Computed values

Task: estimate the r2SCAN+rVV10 on rev-vdW-DF2 geometries result for an ordered monolayer of the silanetriol C11H26O4Si (O-H* + R-Si(OH)3 → O-Si(OH)2R* + H2O, R = 11-hydroxyundecyl) on OH-saturated 4H-SiC(0001), each outermost Si carrying one OH (grafting density 4.88 molecules/nm², 2 per simulation cell) (remark: this kind of calculation missed its lab check; on the hexagonally stacked one of this polytype's two terraces; such changes were mostly too negative; the silanes aren't cross-linked; the uncoated slab has two close forms, which differ in work function).
Answer: ΔΦ (vacuum level shift, no band bending) 1.72 eV

Q: What does rev-vdW-DF2 give for the band of the C-C stretch of CH2 bonded to two C (mixed with the rock of CH2 bonded to two C; the 2nd highest in wavenumber of 4 such; one mode per cell) at the reacting site after the step O-H* + Ir(EtCp)(cod) → O-Ir(cod)* + EtCpH (cod = 1,5-cyclooctadiene) on α-cristobalite SiO2(101) with 4.9 single silanols per nm² (1.6 nm² cell) (remark: not checked against measurements; the product may have lower forms)?
A: The IR intensity per cell from the dynamic dipole normal to the surface is 14 km/mol.

Q: What does HSE06 on r2SCAN geometries give for an O atom (bonded to 4 In at 2.07 to 2.24 Å) in amorphous In-Zn oxide (In:Zn = 2:1) (defect-free, quenched sample 4) (remark: such values missed their lab check; a learned potential made the glass)?
A: The oxygen-17 quadrupolar coupling C_Q is 2.09 MHz.

Q: What does LC-ωPBE-D3(BJ)/SMD//B3LYP-D4 give for the Zr-O bond-breaking step in the wet etch of Zr(OSiH₃)₂(OH)-OSiH₃ (cluster model of Zr silicate) by aqueous HF with H₃O⁺ (3 additional explicit water molecules, 1 M preassociated etchant, incoming ligand binds to the metal first) (remark: this method missed its lab check; the metal has fewer neighbors than in many solids, so may react far more easily than its film; the metal may hold too few waters; ωB97M-V's barriers on metals are below measured ones; forms with a further bridge, which can be much lower, were left out)?
A: The Gibbs free energy barrier at 25 °C (largest rise from the reactants or any preceding minimum) is 35.1 kJ mol⁻¹ and the common logarithm of the transition-state theory (TST) rate per bond per second with 1 molar pre-associated etchant at 25 °C is 6.6.

Q: What does optB88-vdW//rev-vdW-DF2 give for HCHO adsorbed on the (111) surface of Rh precovered with 2.5 Me-amd per nm² (1.57 nm² cell, Me-amd: N,N'-dimethylacetamidinate) (remark: the same calculation in rev-vdW-DF2 missed its lab check on clean surfaces)?
A: The energy of adsorption (negative = exothermic) is -1.23 eV.

Q: What does RPBE//rev-vdW-DF2 give for the reaction CH4* → CH3* + H* on Ir(211) precovered with 8.2 CH3 per nm² (1.09 nm² cell) (remark: the barrier may be too high, as the path starts above the reactants' lowest state)?
A: The forward barrier Ea,fwd, referenced to the adsorbed reactant is 2.10 eV, the Ea of the reverse step, with the products adsorbed apart as the reference is 0.49 eV, the Ea,app (from the gas-phase reactant) is 2.17 eV and the ETS(covered) − ETS(clean), both relative to the gas phase is 1.69 eV.

Task: estimate the r2SCAN+rVV10 on rev-vdW-DF2 geometries result for an ordered monolayer of the sulfonic acid C6H6O3S (R-SO3H → RSO3* + H*, R = phenyl, H* on a surface anion) on bare β-Ga2O3(010) (1.46 molecules per nm², 1 per cell) (remark: not checked against measurements; the uncoated surface has a lower, rebuilt form).
Answer: energy change per molecule on reaction of the gas with the uncoated surface (negative if energy is released) -4.14 eV

Task: estimate the RPBE on r2SCAN+rVV10 geometries result for a shorted capacitor of polar (Pca21) Hf0.5Zr0.5O2 (111) between Rh(111) electrodes (6 cation planes thick, ordered alloy, fcc Rh strained to fit the film, abrupt single-domain model, polarization counted from cubic fluorite, with 1/2 F added for each outermost cation at its top interface, polarized away from the top interface) (remark: not checked against measurements; includes any change in the interface's reconstruction).
Answer: energy change from the stoichiometric interface (relative to F2 at 0 K, uncorrected) -2.77 eV per F added